First-principles data

At the r2SCAN meta-GGA level, the AlIn4P4Sb (11-20) surface [Cm] (8.4 Å film) shows an IP of 5.26 eV.
At the DFT-LDA level, a two-dimensional (2D) nanosheet of GaInTe2 (remark: doubtful) shows an IP of 5.33 eV.
According to GGA-PBEsol, the (110) surface of Li2SiO3 [Cmc21] (4.7 Å film) has an IP of 5.65 eV.
At the r2SCAN meta-GGA level, the (100) surface of Cs2SnCl3Br [I4mm] (5.5 Å film) shows an IP of 5.02 eV.